Simulation summary

HISS predicts that substitutional carbon on the oxygen site with additional hydrogen in the vicinity of the amorphous Al2O3/bixbyite In2O3(001) interface (0.4 Å into the amorphous Al2O3 from interface 1) (remark: one site in one model; one charge is only metastable; includes a wider rearrangement of the stack; the same calculation in HSE06 missed its lab check) has a +3/+2 thermodynamic transition level with respect to the VBM of bixbyite In2O3 of 3.57 eV.